First-principles data

TlWOBr$_{4}$ [C2/m], (100) biaxial strain, ε = -0.8% by DFT (LDA) => DOS near E$_{F}$ (about ±0.2 eV) 0.848 states/eV per atom
PtCu$_{2}$Ag [P$\bar{6}$m2] by TPSS (remark: doubtful: it includes the strain energy of another functional's geometry) => formation energy per atom 0.00 eV per atom
BiPdOs [F$\bar{4}$3m] by r2SCAN-L => DOS near E$_{F}$ (about ±0.2 eV) 0.641 states/eV per atom, average Fermi velocity 5.299 10⁵ m/s
AuSc$_{2}$Ga [Fm$\bar{3}$m] by r2SCAN+SOC => DOS near E$_{F}$ (about ±0.2 eV) 0.615 states/eV per atom
RbFeSe2 [C2/c], -0.8% biaxial strain in the (010) plane by DFT (LDA) => maximum site-projected spin moment 2.862 μ_B [observed: unstrained RbFeSe2 (C2/c): ordered moment = 2.66 μB (for Fe, moment perpendicular to chain)]
AlCuRuIr [F$\bar{4}$3m] by PBEsol+DMFT => calculated electronic band gap 0.00 eV
OCl$_{2}$ [I4$_{1}$/amd] by GW (G₀W₀@r2SCAN) => calculated minimum direct band gap 3.909 eV
YLaCN$_{2}$O$_{2}$ [P3m1] by mBEEF => formation energy per atom -2.41 eV per atom
ordered Cd$_{0.8}$Hg$_{0.2}$S$_{0.8}$Se$_{0.2}$ [R3m] by DFT (PBEsol) (remark: doubtful: the gap is so narrow that the bands may be crossed or inverted) => calculated electronic band gap 0.10 eV
ordered SbSeBr$_{0.25}$Cl$_{0.75}$ [P3m1] by rVV10 => volume per atom 29.2 A^3/atom
MgMoBr6 [R-3] by hybrid DFT (HSE06) => formation energy per atom -0.98 eV per atom
Zr2RuHg [P4/mmm] by DFT (PBEsol) => DOS near E$_{F}$ (about ±0.2 eV) 0.707 states/eV per atom, average Fermi velocity 3.352 10⁵ m/s
ordered Ga$_{0.4}$Al$_{0.2}$In$_{0.4}$Sb [R3m] by SCAN+rVV10 => volume per atom 30.9 A^3/atom
beta-PbO$_{2}$ [P4$_{2}$/mnm], (100) biaxial strain, ε = -2.4% by PET-OMAD-S (machine-learned potential) => lowest Γ-point phonon frequency excluding acoustic modes (imaginary reported as negative) 82.93 cm^-1
ilmenite-type TiNiO$_{3}$, uniaxial [0001] strain of -1.5%, laterally clamped by rigid-ion Morse (force field) (remark: not the ground state) => strain energy per atom 2.162 meV atom⁻¹, uniaxial stress (tension positive) -4.483 GPa
ordered PbS$_{0.75}$Se$_{0.25}$ [Pmmm] by DFT (PBEsol) => bulk modulus B 58 GPa